Computed values

## PtRhMg<sub>6</sub> [C2/m, monoclinic], neutral Mg antisite on the Rh site (Mg<sub>Rh</sub>), cell size N<sub>atoms</sub> = 32
MS0 results
density of states within about 0.4 eV of the Fermi energy: 0.338 states/eV per atom

## Mo<sub>3</sub>NbSe<sub>4</sub>Te<sub>4</sub> [P3m1, trigonal], Fe substituting for Mo (Fe<sub>Mo</sub>) (next to 6 Te), 8.33% Fe doping
rVV10 results
density of states within about 0.4 eV of the Fermi energy: 0.354 states/eV per atom
spin polarization around the Fermi energy: 15.19 %
largest atomic spin magnetic moment: 1.767 Bohr magnetons

## Au<sub>2</sub>Ag<sub>7</sub> [C2/m, monoclinic]
HISS results
density of states within about 0.4 eV of the Fermi energy: 0.208 states/eV per atom

## Pt3Co [Pm-3m], Na replacing Co, 1 of 8 replaced
N12 results
density of states within about 0.4 eV of the Fermi energy: 1.270 states/eV per atom
spin polarization around the Fermi energy: -39.25 %
cell spin magnetic moment: 18.92 Bohr magnetons
largest atomic spin magnetic moment: 1.850 Bohr magnetons

## Zr<sub>5</sub>Se<sub>7</sub>O [R3m, rhombohedral]
MVS results
density of states within about 0.4 eV of the Fermi energy: 0.313 states/eV per atom

## TaHf<sub>2</sub>S<sub>3</sub>Se<sub>3</sub> [P3m1, trigonal], neutral vacant Se site (Va<sub>Se</sub>) (site 3 of 3), cell size N<sub>atoms</sub> = 36
optB88-vdW results
density of states within about 0.4 eV of the Fermi energy: 0.400 states/eV per atom

## ordered Hf<sub>3</sub>In<sub>0.75</sub>Ga<sub>0.25</sub> [P4/mmm, tetragonal], Nb substituting for Hf (Nb<sub>Hf</sub>) (site 1 of 5), 1 of 24 replaced
r²SCAN+SOC results
density of states within about 0.4 eV of the Fermi energy: 0.807 states/eV per atom

## In<sub>6</sub>AsSb<sub>5</sub> [P-1, triclinic]
HISS results
remark: doubtful: this method may have relaxed the cell to another structure than the given one
density of states within about 0.4 eV of the Fermi energy: 0.348 states/eV per atom

## Ta<sub>12</sub>GeSe<sub>23</sub> [P31m, trigonal]
rVV10 results
density of states within about 0.4 eV of the Fermi energy: 0.681 states/eV per atom

## PtRu<sub>2</sub>Nb [P4/mmm, tetragonal], neutral vacant Pt site (Va<sub>Pt</sub>), cell size N<sub>atoms</sub> = 32
r²SCAN+SOC results
density of states within about 0.4 eV of the Fermi energy: 0.768 states/eV per atom

## Ir<sub>4</sub>Mg<sub>8</sub>Sr [I4/mmm, tetragonal]
LAK results
density of states within about 0.4 eV of the Fermi energy: 0.649 states/eV per atom

## Nb<sub>4</sub>O<sub>5</sub> [P4<sub>2</sub>/nmc, tetragonal], Ti substituting for Nb (Ti<sub>Nb</sub>), 1 of 16 replaced
TM results
density of states within about 0.4 eV of the Fermi energy: 0.350 states/eV per atom

## Ta<sub>3</sub>GeN [Cmcm, orthorhombic], neutral vacant Ta site (Va<sub>Ta</sub>) (17-fold site), cell size N<sub>atoms</sub> = 30
r²SCAN results
density of states within about 0.4 eV of the Fermi energy: 0.437 states/eV per atom

## Fe6PtPdNi4 [P4mm], Cu substituting for Ni (site 3 of 4), 25% Cu
LDA results
density of states within about 0.4 eV of the Fermi energy: 0.951 states/eV per atom
spin polarization around the Fermi energy: -35.43 %
cell spin magnetic moment: 17.89 Bohr magnetons
largest atomic spin magnetic moment: 2.587 Bohr magnetons

## PdRhLaSbAs [P4/nmm, tetragonal], neutral vacant Rh site (Va<sub>Rh</sub>), cell size N<sub>atoms</sub> = 30
GGA-PBEsol results
density of states within about 0.4 eV of the Fermi energy: 0.443 states/eV per atom

## MgCuMn3O8 [C2/m], Bi dopant on a Mn site (Bi(Mn)) (site 1 of 2), 1 in 6
r²SCAN results
density of states within about 0.4 eV of the Fermi energy: 0.211 states/eV per atom
spin polarization around the Fermi energy: 34.07 %
cell spin magnetic moment: 16.02 Bohr magnetons
largest atomic spin magnetic moment: 2.802 Bohr magnetons

## Y8SiBi3Te4 [R-3m], neutral Y-on-Te antisite (site 1 of 2), 32-atom cell
r²SCAN+rVV10 results
density of states within about 0.4 eV of the Fermi energy: 0.446 states/eV per atom

## Zn<sub>2</sub>SbNi<sub>3</sub>O<sub>8</sub> [R-3m, rhombohedral]
r²SCAN+rVV10 results
remark: not the ground state
density of states within about 0.4 eV of the Fermi energy: 0.191 states/eV per atom
spin polarization around the Fermi energy: 95.25 %
largest atomic spin magnetic moment: 1.447 Bohr magnetons

## Ti3S4Se2 [P3m1], As substituting for Se (site 2 of 2), 1 in 8
HSE06+D3(BJ) results
density of states within about 0.4 eV of the Fermi energy: 0.137 states/eV per atom

## NbRb<sub>2</sub>Br<sub>4</sub>I<sub>2</sub> [I4/mmm, tetragonal], neutral vacant I site (Va<sub>I</sub>), cell size N<sub>atoms</sub> = 36
r²SCAN+SOC results
remark: doubtful: a missing or small moment may come from starting with too little spin, or none
density of states within about 0.4 eV of the Fermi energy: 0.788 states/eV per atom

## A15 Cr3Rh [Pm-3n], Sc substituting for Cr, 1 in 24
r²SCAN results
remark: doubtful
density of states within about 0.4 eV of the Fermi energy: 0.928 states/eV per atom
spin polarization around the Fermi energy: 3.85 %
cell spin magnetic moment: 3.975 Bohr magnetons
largest atomic spin magnetic moment: 2.954 Bohr magnetons

## PdNiGe [P-62m, hexagonal]
SOGGA results
density of states within about 0.4 eV of the Fermi energy: 0.476 states/eV per atom
energy relative to the composition-weighted average of Pd<sub>2</sub>Ge and Ni<sub>2</sub>Ge in their P-62m forms: 92.09 meV atom⁻¹

## Sc<sub>2</sub>MgBr<sub>6</sub> [C2/m, monoclinic]
r²SCAN+D3(BJ) results
density of states within about 0.4 eV of the Fermi energy: 0.494 states/eV per atom

## ZrHf<sub>7</sub>C<sub>3</sub>N<sub>5</sub> [P3m1, trigonal]
GGA-PBEsol results
density of states within about 0.4 eV of the Fermi energy: 0.269 states/eV per atom

## Au<sub>2</sub>Sr<sub>2</sub>Ge<sub>3</sub> [P2<sub>1</sub>/m, monoclinic], Zn substituting for Ge (Zn<sub>Ge</sub>) (9-fold site), 1 of 12 replaced
r²SCAN+SOC results
density of states within about 0.4 eV of the Fermi energy: 0.323 states/eV per atom

## manganese aluminium boride MAB phase, Mg substituting for Al (Mg<sub>Al</sub>), 1 of 5 replaced
r²SCAN results
density of states within about 0.4 eV of the Fermi energy: 0.347 states/eV per atom
spin polarization around the Fermi energy: 25.28 %
cell spin magnetic moment: 3.973 Bohr magnetons
largest atomic spin magnetic moment: 0.986 Bohr magnetons

## Sn<sub>6</sub>AgAu<sub>2</sub>Pd<sub>3</sub> [C2/m, monoclinic]
GGA-PBEsol results
density of states within about 0.4 eV of the Fermi energy: 0.369 states/eV per atom

## Zn<sub>3</sub>AuBa<sub>2</sub> [Fmmm, orthorhombic], neutral vacant Au site (Va<sub>Au</sub>), cell size N<sub>atoms</sub> = 36
HSE12s results
density of states within about 0.4 eV of the Fermi energy: 0.659 states/eV per atom

## Pd<sub>2</sub>ScMg<sub>2</sub> [P-3m1, trigonal], Ag substituting for Mg (Ag<sub>Mg</sub>), 1 of 12 replaced
optB88-vdW results
density of states within about 0.4 eV of the Fermi energy: 0.539 states/eV per atom

## W<sub>3</sub>Ta<sub>2</sub>S<sub>10</sub> [P1, triclinic]
r²SCAN results
density of states within about 0.4 eV of the Fermi energy: 0.303 states/eV per atom

## ZnPtRu<sub>2</sub>Cu [C2/c, monoclinic]
r²SCAN+SOC results
density of states within about 0.4 eV of the Fermi energy: 1.016 states/eV per atom

## Hf6NS [P-31c]
HSE results
density of states within about 0.4 eV of the Fermi energy: 0.370 states/eV per atom